RPA@r2SCAN run on CuAgB2O4 (space group C2) finished: excess enthalpy over a mechanical mixture of C2/c AgBO2 and C2/c CuBO2 = 24.88 meV atom⁻¹